First-principles data

Task: estimate the optB88-vdW result for Pt substituting for Ir (site 2 of 2) in SrIr2P2 (P32) (1 in 18) (remark: doubtful: it includes the strain energy of another functional's geometry).
Answer: energy of substitution 0.35 eV

Q: What does HSE06+D3(BJ) give for a sheet of Li2HOCl (P4mm) (2 layers) (remark: doubtful)?
A: The electron affinity χ is 8.42 eV.

Task: estimate the PBEsol result for a (010)-oriented Sn2SrRb2Se4 surface (C2/m, monoclinic) (4.2 Å thick).
Answer: specific surface energy 0.28 J m⁻²

Task: estimate the r²SCAN+D3(BJ)-ATM result for a neutral vacancy on the Pd sublattice (site 1 of 3) in Sn2CuPd5 (Pbam, orthorhombic) (32-atom supercell).
Answer: mean density of states in a window of roughly ±0.4 eV centred on E_F 0.356 states/eV per atom

Task: estimate the MS-B86bl result for Sn3Ti3Zr2Hf (Amm2, orthorhombic).
Answer: mean density of states in a window of roughly ±0.4 eV centred on E_F 0.714 states/eV per atom and ΔH_mix relative to ZrTiSn (P-62m) and HfTiSn (P-62m) 0.663 meV/atom

Task: estimate the TM result for a (10-10)-oriented Cu2IrMg3 surface (P-3m1, trigonal) (7.6 Å thick) (remark: doubtful: it includes the strain energy of another functional's geometry).
Answer: specific surface energy 1.66 J m⁻²

Q: What does r²SCAN give for a (10-10)-oriented Bi2AsTe surface (R-3m, rhombohedral) (5.2 Å thick) (remark: doubtful)?
A: The mean density of states in a window of roughly ±0.2 eV centred on E_F is 0.245 states/eV per atom.

Task: estimate the r²SCAN result for a Bi atom occupying a S lattice site (site 3 of 4) in VZrS4 (Pc, monoclinic) (1/16 substitution).
Answer: mean density of states in a window of roughly ±0.4 eV centred on E_F 0.273 states/eV per atom, spin polarisation near the Fermi level 68.96 %, M_tot per cell 7.011 μ_B and maximum spin magnetic moment on a single atom 1.844 μ_B

Q: What does r²SCAN give for a (11-20)-oriented InCuAg4 surface (P3m1, trigonal) (8.8 Å thick)?
A: The E_vac − E_F is 4.11 eV.

Q: What does r²SCAN give for a (10-10)-oriented In2Ni3 surface (P6_3/mmc, hexagonal) (9.0 Å thick)?
A: The specific surface energy is 1.35 J m⁻².

Q: What does HSE06 give for a Ga atom occupying a Mg lattice site in CdMgSSe (P4/mmm, tetragonal) (1/8 substitution) (remark: doubtful: this method may have relaxed the cell to another structure than the given one)?
A: The mean density of states in a window of roughly ±0.4 eV centred on E_F is 0.084 states/eV per atom.

Q: What does HSE06 give for a (11-20)-oriented ordered AlAs0.6Sb0.4 surface (R3m, rhombohedral) (4.1 Å thick)?
A: The nearest-neighbor distance averaged over all atoms is 2.442 Å, the height difference between the highest and lowest nuclei in the film is 2.923 Å and the smallest interatomic separation is 2.391 Å.

Q: What does PBEsol give for the (110) surface of zircon-type ScVO4 (I41/amd) (12.0 Å film)?
A: The specific surface energy is 0.76 J m⁻².

Q: What does LDA give for a neutral Hg-on-Te antisite (site 3 of 3) in Hg7STe6 (I-4m2, tetragonal) (28-atom supercell)?
A: The maximum spin magnetic moment on a single atom is 0.000 μ_B.

Q: What does PBEsol+U give for Al2NiTi (P3m1, trigonal)?
A: The mean density of states in a window of roughly ±0.4 eV centred on E_F is 0.626 states/eV per atom.

Task: estimate the r²SCAN result for a (11-20)-oriented AuFeSr2O6 surface (R-3, rhombohedral) (8.4 Å thick) (remark: not the ground state).
Answer: mean density of states in a window of roughly ±0.2 eV centred on E_F 0.262 states/eV per atom, spin polarisation near the Fermi level 93.37 % and maximum spin magnetic moment on a single atom 2.808 μ_B